DFT results

Formula  System  Functional  Remark  Result
α-cristobalite SiO2(101) with 4.9 single silanols per nm²  reaction O-H* + SiMe3(NHSiMe3) + MeNH2 → O-SiMe3* + SiMe3(NH2) + MeNH2 (first ligand exchange), 1.63 nm² cell  HSE06-D3(BJ)//r2SCAN+rVV10 with a ωB97M-V cluster correction  r2SCAN+rVV10 missed its lab check on barriers; a higher saddle may lie on the way; a lower path may exist; the saddle covers only a later part of the step  activation barrier (from the adsorbed state) 0.84 eV; transition-state energy (relative to the separated reactants) -0.88 eV; overall barrier (largest rise from any state to a later one, desorption included) 0.89 eV
Ge(111), with one H on each top Ge atom  etch step (*Ge)GeH2F + HF(g) → *GeH + GeH2F2(g) (HF breaking the last Ge-Ge back bond), 1.25 nm² cell  HSE06-D3(BJ)//r2SCAN+rVV10 with a ωB97M-V cluster correction  r2SCAN+rVV10 missed its lab check on barriers  activation barrier (from the adsorbed state) 1.98 eV; transition-state energy (relative to the separated reactants) 1.61 eV; reverse barrier (from the adsorbed products) 1.77 eV